First-principles data

| crystal | symmetry | case | theory | remark | net magnetic moment [μB/atom] |
|---|---|---|---|---|---|
| Fe2CoPt3Ni2 | Fmm2, no. 42 | - | GGA-PBE | - | 1.2 |
| Mn2IrCoGe2 | P-6m2, no. 187 | - | GGA-PBEsol | - | 1.0 |
| Co2Pd | Immm | (100) surface, 6.5 Å film | vdW-DF | - | 1.3 |
| rock-salt MnO | Fm-3m | (110) surface, 9.4 Å film | DFT-LDA | not the ground state | 2.2 |